gas-phase dissociative ionization e⁻ + SnH2(NHMe2) → SnH(NHMe2) + H⁺ + 2 e⁻ by CCSD(T)//ωB97X-D3(BJ) (remark: not checked against measurements) => thermochemical reaction threshold ΔE(0 K) 16.39 eV